## potassium nitrate phase II, holes
r²SCAN + SOC results
remark: The holes are so heavy that they may hop rather than move in bands, which the calculation assumes
thermoelectric power (TEP) at 600 K with doping of 1e+18 per cubic centimetre: 825 μV K⁻¹
thermoelectric power (TEP) at 600 K with doping of 1e+19 per cubic centimetre: 627 μV K⁻¹
thermoelectric power (TEP) at 600 K with doping of 1e+20 per cubic centimetre: 428 μV K⁻¹
thermoelectric power (TEP) at 600 K with doping of 1e+21 per cubic centimetre: 229 μV K⁻¹